Computed values

| formula | symmetry | functional | ħω_p (intraband, unscreened) [eV] | minimum unscreened plasma energy over polarizations [eV] | lowest plasmon frequency [eV] | solar absorptance at zero transmittance [%] | visible light transmittance of a 10 nm film [%] | hyperbolic window width [eV] |
|---|---|---|---|---|---|---|---|---|
| tetragonal CrNbTa4 | P4/mmm | r²SCAN | 6.75 | 4.65 | 21.59 | 35 | 23 | 0.00 |
| rhombohedral BLa2Pd6Si | R-3m | r²SCAN | 2.97 | 2.52 | 11.19 | 46 | 30 | 0.00 |